Simulation summary

According to r²SCAN, Ag2S3Si (P21/c, no. 14) has a bulk-to-shear modulus ratio of 3.05, a longitudinal elastic wave velocity (vl) of 3.71 km s⁻¹, a shear sound velocity of 1.77 km s⁻¹, a Debye sound velocity vD of 2.00 km s⁻¹, a Debye temp. of 214 K and a glass limit of κ_lat of 0.52 W/(m·K).

According to r²SCAN, IrPdZn4 (C2/m, no. 12) (remark: metallic, and in good metals electrons carry most of the heat) has a bulk-to-shear modulus ratio of 3.22, a longitudinal elastic wave velocity (vl) of 4.42 km s⁻¹, a shear sound velocity of 2.07 km s⁻¹, a Debye sound velocity vD of 2.33 km s⁻¹, a Debye temp. of 289 K and a glass limit of κ_lat of 0.83 W/(m·K).

According to r2SCAN+rVV10, C4H14N2O11S2U (C2/c, no. 15) has a bulk-to-shear modulus ratio of 2.71, a longitudinal elastic wave velocity (vl) of 4.29 km s⁻¹, a shear sound velocity of 2.13 km s⁻¹, a Debye sound velocity vD of 2.39 km s⁻¹, a Debye temp. of 340 K and a glass limit of κ_lat of 1.1 W/(m·K).

At the r²SCAN level, Ni3Pt (P63/mmc, no. 194) (remark: metallic, and in good metals electrons carry most of the heat) shows a bulk-to-shear modulus ratio of 2.57, a longitudinal elastic wave velocity (vl) of 4.92 km s⁻¹, a shear sound velocity of 2.49 km s⁻¹, a Debye sound velocity vD of 2.79 km s⁻¹, a Debye temp. of 364 K and a glass limit of κ_lat of 1.1 W/(m·K).

According to r²SCAN, AuCa2CoN (P4/mmm, no. 123) (remark: metallic, and in good metals electrons carry most of the heat) has a bulk-to-shear modulus ratio of 1.83, a longitudinal elastic wave velocity (vl) of 4.70 km s⁻¹, a shear sound velocity of 2.64 km s⁻¹, a Debye sound velocity vD of 2.94 km s⁻¹, a Debye temp. of 335 K and a glass limit of κ_lat of 0.81 W/(m·K).

According to r²SCAN, ordered Ba0.5Sr2.5Au2 (C2/m, no. 12) (remark: metallic, and in good metals electrons carry most of the heat) has a bulk-to-shear modulus ratio of 2.71, a longitudinal elastic wave velocity (vl) of 2.52 km s⁻¹, a shear sound velocity of 1.26 km s⁻¹, a Debye sound velocity vD of 1.41 km s⁻¹, a Debye temp. of 129 K and a glass limit of κ_lat of 0.27 W/(m·K).

According to r2SCAN+U, AuF6Ni (R-3, no. 148) has a bulk-to-shear modulus ratio of 1.53, a longitudinal elastic wave velocity (vl) of 3.49 km s⁻¹, a shear sound velocity of 2.06 km s⁻¹, a Debye sound velocity vD of 2.28 km s⁻¹, a Debye temp. of 293 K and a glass limit of κ_lat of 0.78 W/(m·K).

According to r²SCAN, FeRh4Al3 (P4/mmm) (remark: metallic, and in good metals electrons carry most of the heat) has a bulk-to-shear modulus ratio of 1.92, a longitudinal elastic wave velocity (vl) of 6.52 km s⁻¹, a shear sound velocity of 3.62 km s⁻¹, a Debye sound velocity vD of 4.03 km s⁻¹, a Debye temp. of 507 K and a glass limit of κ_lat of 1.4 W/(m·K).

According to r²SCAN, TmNiSi2 (Cmcm) (remark: metallic, and in good metals electrons carry most of the heat) has a bulk-to-shear modulus ratio of 1.93, a longitudinal elastic wave velocity (vl) of 5.55 km s⁻¹, a shear sound velocity of 3.08 km s⁻¹, a Debye sound velocity vD of 3.43 km s⁻¹, a Debye temp. of 408 K and a glass limit of κ_lat of 1.0 W/(m·K).

At the r²SCAN level, Zr2RhZn16 (R3m) (remark: metallic, and in good metals electrons carry most of the heat) shows a bulk-to-shear modulus ratio of 1.89, a longitudinal elastic wave velocity (vl) of 4.98 km s⁻¹, a shear sound velocity of 2.77 km s⁻¹, a Debye sound velocity vD of 3.09 km s⁻¹, a Debye temp. of 376 K and a glass limit of κ_lat of 0.98 W/(m·K).

At the r²SCAN level, EuGa3Pd (Cmcm, no. 63) (remark: metallic, and in good metals electrons carry most of the heat) shows a bulk-to-shear modulus ratio of 1.91, a longitudinal elastic wave velocity (vl) of 4.19 km s⁻¹, a shear sound velocity of 2.33 km s⁻¹, a Debye sound velocity vD of 2.59 km s⁻¹, a Debye temp. of 287 K and a glass limit of κ_lat of 0.68 W/(m·K).

At the r²SCAN level, Ag2La2Zn (C2/m, no. 12) (remark: metallic, and in good metals electrons carry most of the heat) shows a bulk-to-shear modulus ratio of 4.57, a longitudinal elastic wave velocity (vl) of 3.09 km s⁻¹, a shear sound velocity of 1.27 km s⁻¹, a Debye sound velocity vD of 1.44 km s⁻¹, a Debye temp. of 145 K and a glass limit of κ_lat of 0.36 W/(m·K).

At the r²SCAN level, Au2Ga2ScSr (P-3m1, no. 164) (remark: metallic, and in good metals electrons carry most of the heat) shows a bulk-to-shear modulus ratio of 1.91, a longitudinal elastic wave velocity (vl) of 3.87 km s⁻¹, a shear sound velocity of 2.15 km s⁻¹, a Debye sound velocity vD of 2.39 km s⁻¹, a Debye temp. of 256 K and a glass limit of κ_lat of 0.59 W/(m·K).

According to r2SCAN+rVV10, C10H12N4O (P2/c, no. 13) has a bulk-to-shear modulus ratio of 1.97, a longitudinal elastic wave velocity (vl) of 3.97 km s⁻¹, a shear sound velocity of 2.18 km s⁻¹, a Debye sound velocity vD of 2.43 km s⁻¹, a Debye temp. of 348 K and a glass limit of κ_lat of 1.1 W/(m·K).

According to r2SCAN+rVV10, Ba4Rh (Cmmm) (remark: metallic, and in good metals electrons carry most of the heat) has a bulk-to-shear modulus ratio of 2.08, a longitudinal elastic wave velocity (vl) of 2.04 km s⁻¹, a shear sound velocity of 1.10 km s⁻¹, a Debye sound velocity vD of 1.23 km s⁻¹, a Debye temp. of 99 K and a glass limit of κ_lat of 0.17 W/(m·K).

According to r²SCAN, Ge2TiZr2 (P4/mbm, no. 127) (remark: metallic, and in good metals electrons carry most of the heat) has a bulk-to-shear modulus ratio of 1.51, a longitudinal elastic wave velocity (vl) of 6.11 km s⁻¹, a shear sound velocity of 3.63 km s⁻¹, a Debye sound velocity vD of 4.02 km s⁻¹, a Debye temp. of 452 K and a glass limit of κ_lat of 1.1 W/(m·K).

According to r2SCAN+rVV10, La3ScSr3Te8 (R-3m, no. 166) (remark: metallic, and in good metals electrons carry most of the heat) has a bulk-to-shear modulus ratio of 1.82, a longitudinal elastic wave velocity (vl) of 3.68 km s⁻¹, a shear sound velocity of 2.07 km s⁻¹, a Debye sound velocity vD of 2.30 km s⁻¹, a Debye temp. of 207 K and a glass limit of κ_lat of 0.40 W/(m·K).

According to r2SCAN+rVV10, B4Ba7S13 (C2/c, no. 15) has a bulk-to-shear modulus ratio of 1.79, a longitudinal elastic wave velocity (vl) of 4.16 km s⁻¹, a shear sound velocity of 2.35 km s⁻¹, a Debye sound velocity vD of 2.62 km s⁻¹, a Debye temp. of 264 K and a glass limit of κ_lat of 0.57 W/(m·K).

According to r²SCAN, La2Au3Zn4Al (P-4m2) (remark: metallic, and in good metals electrons carry most of the heat) has a bulk-to-shear modulus ratio of 4.13, a longitudinal elastic wave velocity (vl) of 3.59 km s⁻¹, a shear sound velocity of 1.53 km s⁻¹, a Debye sound velocity vD of 1.73 km s⁻¹, a Debye temp. of 189 K and a glass limit of κ_lat of 0.50 W/(m·K).

According to r²SCAN, Eu2Ge (Pnma, no. 62) (remark: metallic, and in good metals electrons carry most of the heat) has a bulk-to-shear modulus ratio of 2.05, a longitudinal elastic wave velocity (vl) of 2.82 km s⁻¹, a shear sound velocity of 1.53 km s⁻¹, a Debye sound velocity vD of 1.71 km s⁻¹, a Debye temp. of 164 K and a glass limit of κ_lat of 0.34 W/(m·K).

According to r²SCAN, CuF5Zn (C2/c, no. 15) has a bulk-to-shear modulus ratio of 2.88, a longitudinal elastic wave velocity (vl) of 5.24 km s⁻¹, a shear sound velocity of 2.55 km s⁻¹, a Debye sound velocity vD of 2.87 km s⁻¹, a Debye temp. of 376 K and a glass limit of κ_lat of 1.1 W/(m·K).

According to r2SCAN+rVV10, NbS8Ti3 (R-3m, no. 166) (remark: metallic, and in good metals electrons carry most of the heat) has a bulk-to-shear modulus ratio of 1.88, a longitudinal elastic wave velocity (vl) of 4.59 km s⁻¹, a shear sound velocity of 2.56 km s⁻¹, a Debye sound velocity vD of 2.85 km s⁻¹, a Debye temp. of 313 K and a glass limit of κ_lat of 0.74 W/(m·K).

According to r2SCAN+rVV10, C9H10N4O (P-1, no. 2) has a bulk-to-shear modulus ratio of 3.06, a longitudinal elastic wave velocity (vl) of 3.94 km s⁻¹, a shear sound velocity of 1.88 km s⁻¹, a Debye sound velocity vD of 2.11 km s⁻¹, a Debye temp. of 299 K and a glass limit of κ_lat of 0.97 W/(m·K).

At the r²SCAN level, Al12MgSc3 (P4/mmm, no. 123) (remark: metallic, and in good metals electrons carry most of the heat) shows a bulk-to-shear modulus ratio of 1.38, a longitudinal elastic wave velocity (vl) of 7.73 km s⁻¹, a shear sound velocity of 4.69 km s⁻¹, a Debye sound velocity vD of 5.19 km s⁻¹, a Debye temp. of 599 K and a glass limit of κ_lat of 1.4 W/(m·K).